With r2SCAN meta-GGA, we obtain for AgPdPt2O6 (Cmmm) a minimum Pd–O interatomic distance of 1.99 angstrom, a minimum Pt–O interatomic distance of 2.01 angstrom and a minimum Ag–O interatomic distance of 2.30 angstrom.